HfO2 (hafnia) in Pca21, no. 29, Sc_{Hf}–H_{i}, charge -1, spin 1/2, about C1 symmetry, nucleus: Hf with 7 O at 2.05 to 2.22 Å, 4.68 Å from the atom with the most spin by r2SCAN on HSE06 geometries (remark: this charge is never the stable one; the electron may be partly the host's own) => net spin on the atom (in its Voronoi cell) 0.016 electrons
stack of two α-In2Se3-type In2S3 quintuple layers in the AbBcA BaCcB configuration with their tetrahedrally coordinated sides at the outer surfaces, biaxial strain ε = -4%, site order: bottom to top, uppercase = anion by rev-vdW-DF2 with spin-orbit coupling (remark: not checked against measurements; a layer's own planes slip at some shifts, so it may keep its form only by symmetry) => mean electrostatic potential at the upper layer's atoms minus the lower's 12.6 mV